{"formula": "Zn4GaAl", "sg": "Pmmm, #47", "xc": "DFT-LDA", "remark": "doubtful: it includes the strain energy of another functional's geometry", "formation energy [eV atom⁻¹]": 0.04}
{"formula": "Ag2SiTeO6", "sg": "R3", "xc": "r2SCAN meta-GGA", "mean atomic volume [A^3/atom]": 12.3}
{"formula": "GaAlN2", "sg": "R-3m", "case": "at 3 GPa", "xc": "HSE06+BSE", "refractive index at λ = 589 nm from the Bethe–Salpeter equation": 2.428}
{"formula": "MoNiCuAl", "sg": "F-43m, #216", "xc": "DFT (PBEsol)", "lowest q = 0 optical phonon frequency ν_opt (minus sign if imaginary) [1/cm]": 137.4}